DFT results

TiO2(100) [P4_2/mnm] on top of BaGeO3(001) [P2_12_12_1]; r²SCAN+rVV10; work of separation: 1.12 J/m²; shortest distance across: 1.96 Å; interface dipole: 3.35 eV